At the r²SCAN level, an O atom (bonded to 2 In and 2 Zn; 3.42 Å from the defect) at an O vacancy holding two H (charge 0; as two H on metals; the missing O was bonded to 3 In and 1 Ga; nearest metals Ga at 1.9 Å, In at 2.3 Å, In at 2.4 Å, In at 2.8 Å and In at 3.6 Å) in amorphous InGaZnO4 of low density (5.53 g/cm³) (remark: such values missed their lab check; a learned potential made the glass; includes a lasting rearrangement of the glass) shows a ¹⁷O NMR quadrupolar coupling parameter C_Q of 2.66 MHz and an EFG tensor asymmetry of 0.80.
According to LAK on r²SCAN geometries, an O atom (bonded to 1 In, 2 Ga and 1 Zn; 2.63 Å from the defect) at an O vacancy holding one H (charge +1; as H on metal; the missing O was bonded to 3 In and 1 Zn; nearest metals Zn at 1.8 Å, In at 2.2 Å, In at 2.3 Å, In at 2.5 Å and In at 3.6 Å) in amorphous In-Ga-Zn oxide (In:Ga:Zn = 5:1:3) (remark: such values missed their lab check; a learned potential made the glass) has a ¹⁷O NMR quadrupolar coupling parameter C_Q of 2.59 MHz.
According to r²SCAN with semicore states, an O atom (bonded to 3 In and 1 Zn at 2.09 to 2.14 Å) in amorphous In-Zn oxide (In:Zn = 2:1) (defect-free, quenched sample 2) (remark: such values missed their lab check; a learned potential made the glass) has a ¹⁷O NMR quadrupolar coupling parameter C_Q of -2.54 MHz.
According to r²SCAN with semicore states, an O atom (bonded to 2 Ga and 2 Zn at 1.92 to 2.10 Å) in amorphous Ga-Zn mixed oxide with a molar Ga-to-Zn ratio of 5:1 (defect-free, quenched sample 1) (remark: such values missed their lab check; a learned potential made the glass; the sign means little, as η is near 1) has a ¹⁷O NMR quadrupolar coupling parameter C_Q of -1.70 MHz.
At the LAK on r²SCAN geometries level, an O atom (bonded to 2 In, 1 Ga and 1 Zn; 2.95 Å from the defect) at an O vacancy (charge 0; the missing O was bonded to 1 In and 3 Zn; nearest metals Zn at 1.5 Å, Zn at 1.7 Å, Zn at 1.8 Å, In at 2.3 Å and Zn at 3.3 Å) in In-Ga-Zn oxide (amorphous, 1:1:4 metal atomic ratio) (remark: such values missed their lab check; a learned potential made the glass) shows a ¹⁷O NMR quadrupolar coupling parameter C_Q of 1.93 MHz.
According to HSE06 on r²SCAN geometries, an O atom (bonded to 1 Ga and 2 Zn; to 3 Zn without the defect; 3.25 Å from the defect) at interstitial H (charge -1; as a hydroxyl; nearest metals Zn at 2.3 Å, Zn at 2.4 Å, Zn at 2.8 Å, Zn at 2.8 Å and In at 2.8 Å) in amorphous In-Ga-Zn oxide (In:Ga:Zn = 5:1:6) (remark: such values missed their lab check; a learned potential made the glass; it may ionize in a larger cell; metals trap two of the electrons, and in HSE06 such forms are almost never as stable as charge +1; includes a lasting rearrangement of the glass) has a ¹⁷O NMR quadrupolar coupling parameter C_Q of 4.16 MHz.
According to r²SCAN, an O atom (bonded to 4 In; 3.16 Å from the defect) at an O vacancy holding two H (charge +2; as one H on metal and a hydroxyl; the missing O was bonded to 3 In and 1 Zn; nearest metals In at 1.9 Å, In at 2.3 Å, Zn at 2.6 Å, In at 2.8 Å and In at 3.4 Å) in In-Ga-Zn oxide (amorphous, 10:1:1 metal atomic ratio) (remark: such values missed their lab check; a learned potential made the glass) has a ¹⁷O NMR quadrupolar coupling parameter C_Q of -1.25 MHz and an EFG tensor asymmetry of 0.81.
At the LAK on r²SCAN geometries level, an O atom (bonded to 2 In and 2 Zn; 3.11 Å from the defect) at an O vacancy (charge +2; the missing O was bonded to 1 In and 3 Zn; nearest metals Zn at 1.9 Å, In at 2.1 Å, Zn at 2.2 Å, Zn at 3.1 Å and Zn at 3.2 Å) in amorphous In-Zn oxide (In:Zn = 1:1) (remark: such values missed their lab check; a learned potential made the glass) shows a ¹⁷O NMR quadrupolar coupling parameter C_Q of -3.08 MHz.
At the r²SCAN level, an O atom (bonded to 3 In and 1 Zn at 1.99 to 2.28 Å) in In-Ga-Zn oxide (amorphous, 4:2:3 metal atomic ratio) (defect-free, quenched sample 4) (remark: such values missed their lab check; a learned potential made the glass) shows a ¹⁷O NMR quadrupolar coupling parameter C_Q of 2.10 MHz and an EFG tensor asymmetry of 0.71.
According to r²SCAN, an O atom (bonded to 2 In, 1 Ga and 1 Zn; to 1 In, 1 Ga and 1 Zn without the defect; 3.25 Å from the defect) at interstitial H (charge +1; as a hydroxyl; nearest metals Ga at 2.3 Å, Ga at 2.3 Å, Zn at 2.7 Å, In at 2.8 Å and Zn at 3.0 Å) in In-Ga-Zn oxide (amorphous, 2:1:2 metal atomic ratio) (remark: such values missed their lab check; a learned potential made the glass) has a ¹⁷O NMR quadrupolar coupling parameter C_Q of 2.90 MHz and an EFG tensor asymmetry of 0.44.
At the HSE06 on r²SCAN geometries level, an O atom (bonded to 3 In and 1 Zn; 2.50 Å from the defect) at an O vacancy holding one H (charge +1; as H on metal; the missing O was bonded to 2 In, 1 Ga and 1 Zn; nearest metals Ga at 1.8 Å, In at 2.1 Å, Zn at 2.5 Å, In at 2.5 Å and In at 3.6 Å) in In-Ga-Zn oxide (amorphous, 2:3:1 metal atomic ratio) (remark: such values missed their lab check; a learned potential made the glass) shows a ¹⁷O NMR quadrupolar coupling parameter C_Q of 3.14 MHz.
According to HSE06 on r²SCAN geometries, an O atom (bonded to 3 In at 2.00 to 2.07 Å) in In-Ga-Zn oxide (amorphous, 2:1:1 metal atomic ratio) (defect-free, quenched sample 1) (remark: such values missed their lab check; a learned potential made the glass) has a ¹⁷O NMR quadrupolar coupling parameter C_Q of 5.43 MHz.
At the LAK on r²SCAN geometries level, an O atom (bonded to 2 In and 1 Ga; 3.21 Å from the defect) at an O vacancy holding one H (charge +1; as H on metal; the missing O was bonded to 3 In and 1 Zn; nearest metals Zn at 2.0 Å, In at 2.2 Å, In at 2.5 Å, In at 2.5 Å and In at 3.6 Å) in In-Ga-Zn oxide (amorphous, 3:1:2 metal atomic ratio) (remark: such values missed their lab check; a learned potential made the glass) shows a ¹⁷O NMR quadrupolar coupling parameter C_Q of 4.90 MHz.
According to HSE06 on r²SCAN geometries, an O atom (bonded to 2 In and 1 Ga; 3.81 Å from the defect) at interstitial H (charge -1; as a hydroxyl; nearest metals Ga at 2.4 Å, In at 2.6 Å, In at 2.6 Å, Ga at 2.8 Å and In at 2.9 Å) in amorphous In-Ga oxide (In:Ga = 2:1) (remark: such values missed their lab check; a learned potential made the glass; metals trap two of the electrons, and in HSE06 such forms are almost never as stable as charge +1) has a ¹⁷O NMR quadrupolar coupling parameter C_Q of 4.75 MHz.
According to LAK on r²SCAN geometries, an O atom (bonded to 1 In and 2 Ga at 1.82 to 2.30 Å) in In-Ga-Zn oxide (amorphous, 2:2:1 metal atomic ratio) (defect-free, quenched sample 1) (remark: such values missed their lab check; a learned potential made the glass) has a ¹⁷O NMR quadrupolar coupling parameter C_Q of 4.69 MHz.
At the r²SCAN with semicore states level, an O atom (bonded to 1 In and 3 Zn at 1.92 to 2.20 Å) (the higher in coupling of 2 such) in amorphous In-Zn mixed oxide with a molar In-to-Zn ratio of 1:3 (defect-free, quenched sample 3) (remark: such values missed their lab check; a learned potential made the glass) shows a ¹⁷O NMR quadrupolar coupling parameter C_Q of 2.65 MHz.
At the r²SCAN level, an O atom (bonded to 3 Ga; 3.51 Å from the defect) at an O vacancy (charge +2; the missing O was bonded to 3 Ga; nearest metals Ga at 1.7 Å, Ga at 2.1 Å, Ga at 2.2 Å, Ga at 2.4 Å and Ga at 3.2 Å) in amorphous In-Ga oxide (In:Ga = 1:5) (remark: such values missed their lab check; a learned potential made the glass) shows a ¹⁷O NMR quadrupolar coupling parameter C_Q of 5.76 MHz and an EFG tensor asymmetry of 0.49.
At the LAK on r²SCAN geometries level, an O atom (bonded to 1 In, 1 Ga and 1 Zn; to 1 In, 1 Ga and 2 Zn without the defect; 3.25 Å from the defect) at interstitial H (charge -1; as a hydroxyl; nearest metals Ga at 2.4 Å, In at 2.6 Å, Zn at 2.9 Å, Ga at 3.1 Å and Ga at 3.3 Å) in In-Ga-Zn oxide (amorphous, 1:1:2 metal atomic ratio) (remark: such values missed their lab check; a learned potential made the glass; metals trap two of the electrons, and in HSE06 such forms are almost never as stable as charge +1; includes a lasting rearrangement of the glass; the sign means little, as η is near 1) shows a ¹⁷O NMR quadrupolar coupling parameter C_Q of 4.05 MHz.
According to LAK on r²SCAN geometries, an O atom (bonded to 4 In at 2.16 to 2.37 Å) in In-Ga-Zn oxide (amorphous, 3:1:1 metal atomic ratio) (defect-free, quenched sample 4) (remark: such values missed their lab check; a learned potential made the glass) has a ¹⁷O NMR quadrupolar coupling parameter C_Q of 2.46 MHz.
According to LAK on r²SCAN geometries, an O atom (bonded to 3 Ga; 2.63 Å from the defect) at interstitial H (charge +1; as a hydroxyl; nearest metals Ga at 2.4 Å, Ga at 2.5 Å, Ga at 2.7 Å, Ga at 3.1 Å and Ga at 3.3 Å) in amorphous Ga2O3 (remark: such values missed their lab check; a learned potential made the glass; includes a lasting rearrangement of the glass) has a ¹⁷O NMR quadrupolar coupling parameter C_Q of 5.37 MHz.
At the r²SCAN level, an O atom (bonded to 4 Ga at 1.95 to 2.12 Å) in In-Ga-Zn oxide (amorphous, 1:4:1 metal atomic ratio) (defect-free, quenched sample 2) (remark: such values missed their lab check; a learned potential made the glass) shows a ¹⁷O NMR quadrupolar coupling parameter C_Q of 3.14 MHz and an EFG tensor asymmetry of 0.24.
According to LAK on r²SCAN geometries, an O atom (bonded to 4 In at 2.10 to 2.44 Å) in amorphous In2O3 (defect-free, quenched sample 4) (remark: such values missed their lab check; a learned potential made the glass) has a ¹⁷O NMR quadrupolar coupling parameter C_Q of -1.96 MHz.
At the LAK on r²SCAN geometries level, an O atom (bonded to 3 In; 2.01 Å from the defect) at interstitial H (charge +1; as a hydroxyl; nearest metals In at 2.4 Å, In at 2.5 Å, In at 2.6 Å, In at 2.8 Å and In at 3.3 Å) in amorphous In-Zn mixed oxide with a molar In-to-Zn ratio of 5:1 (remark: such values missed their lab check; a learned potential made the glass) shows a ¹⁷O NMR quadrupolar coupling parameter C_Q of -1.92 MHz.
At the r²SCAN level, an O atom (bonded to 3 In and 1 Ga; 2.68 Å from the defect) at interstitial H (charge +1; as a hydroxyl; nearest metals In at 2.4 Å, Ga at 2.7 Å, In at 2.7 Å, In at 2.8 Å and In at 2.9 Å) in amorphous In-Ga mixed oxide with a molar In-to-Ga ratio of 3:1 (remark: such values missed their lab check; a learned potential made the glass) shows a ¹⁷O NMR quadrupolar coupling parameter C_Q of -2.35 MHz and an EFG tensor asymmetry of 0.65.
According to HSE06 on r²SCAN geometries, an O atom (bonded to 3 In and 1 Zn; 3.08 Å from the defect) at interstitial H (charge +1; as a hydroxyl; nearest metals Ga at 2.4 Å, In at 2.6 Å, Zn at 2.6 Å, Ga at 2.8 Å and In at 3.1 Å) in amorphous In-Ga-Zn oxide (In:Ga:Zn = 3:2:1) (remark: such values missed their lab check; a learned potential made the glass) has a ¹⁷O NMR quadrupolar coupling parameter C_Q of 3.95 MHz.
According to HSE06 on r²SCAN geometries, an O atom (bonded to 1 In and 3 Zn; 2.72 Å from the defect) at interstitial H (charge -1; as H on metal; nearest metals Zn at 1.6 Å, Zn at 1.9 Å, Zn at 2.1 Å, Zn at 2.3 Å and Zn at 3.0 Å) in amorphous In-Ga-Zn oxide (In:Ga:Zn = 2:1:3) (remark: such values missed their lab check; a learned potential made the glass; usually not the lowest form at this charge; the sign means little, as η is near 1) has a ¹⁷O NMR quadrupolar coupling parameter C_Q of -2.88 MHz.